DFT results

## OH-terminated α-cristobalite SiO2(101) with 4.9 single Si-OH groups per nm², band of the symmetric Si-C stretch of CH3 bonded to Si (mixed with the symmetric Si-O stretch of O bonded to two Si; one mode per cell) at the reacting site before the step O-SiMe3* + SiH2(NEt2)2 → O-SiH2(NEt2)* + SiMe3(NEt2) (earlier: SiMe3(NMe2) binds at O-H and loses NMe2 as HNMe2), computational cell 1.6 nm² in area
r2SCAN+rVV10 results
remark: not checked against measurements; less sure, as it couples to atoms that were held
infrared band strength per cell for out-of-plane polarisation: 6.4 km/mol